DFT results

When InRbS2 in I4/mcm is calculated with r2SCAN+rVV10, the avg. Bader charge (Rb) is 0.81 e, the avg. Bader charge (In) is 1.31 e and the avg. Bader charge (S) is -1.06 e.
When Al8Au4YSi in I4/mmm is calculated with r²SCAN, the mean atomic volume is 18 Å³ per atom.
We ran r²SCAN on La4AuAl3 in P4/mmm and found that its density of states at the Fermi level is 0.73 per eV per atom.
We ran r2SCAN+rVV10 on Ga2InBa2As4 in C2/m and found that its As 4p partial density of states at the Fermi level per eV per As atom is 0.14.
We ran r2SCAN + SOC on ScSrLiF6 in P-31c and found that its r2SCAN band gap with spin-orbit coupling is 7.98 eV.
We ran r²SCAN on TiPdCuIn in F-43m and found that its formation energy from the elements is -0.4 eV atom⁻¹.
When TiFe2Sr3O9 in P4/mmm is calculated with r2SCAN+U, the mean atomic volume is 12 Å³ per atom.
We ran HSE06 on ThTl2Br6 in P21/c and found that its theoretical band-gap energy is 4.5 eV.